DFT results

* clean tungsten (110) surface, bis(diethylamino)silane adsorbed on a full inhibitor layer of (dimethylamino)trimethylsilane (bound by SiMe3(NMe2) → SiC5H14N* + ½ H2; 2.0 per nm²), 1.48 nm² cell: r²SCAN+rVV10 (remark: it binds more strongly between the inhibitors) minimum interatomic distance between Si of the adsorbed molecule and H of the inhibitor layer 2.98 angstrom, Si height of the precursor above the pristine layer's top heavy atom 1.3 angstrom, adsorbate net charge from Bader analysis -0.01 e
* P4mm BaTiO₃(001) ferroelectric capacitor with RuO₂-terminated SrRuO₃(001) top and bottom electrodes in short circuit, 9 cation planes thick, ending in BaO, cubic perovskite SrRuO3 strained to fit the film, abrupt single-domain model, polarity named as it started: r²SCAN+rVV10 (remark: not checked against measurements; the film is so thin that its interfaces distort its middle; the film lost most of its polarization as it relaxed) thickness-direction zero-field polarization of the structure midway through the film 1.9 μC/cm2, electric displacement field at the center of the film 1.7 μC/cm2, mid-film ε⊥ (vs. bulk clamped to the film's in-plane lattice) -1.7 %
* (100) surface of HfF₄ with one extra HfF₄ unit, reaction Hf* + F* + Al(CH3)3(g) → Hf(CH3)* + AlF(CH3)2(g) at the added Hf atom (originally bonded to 6 F), 1.52 nm² cell: r²SCAN+rVV10 (remark: not checked against measurements) energy of reaction for ligand uptake 0.21 eV
* the gas-phase dissociative ionization e⁻ + Me2SO2 → CH3SO2 + CH3⁺ + 2 e⁻, parent molecule: dimethyl sulfone: r²SCAN-D4//ωB97X-D3(BJ) (remark: not checked against measurements) thermodynamic threshold energy at 0 K 12.83 eV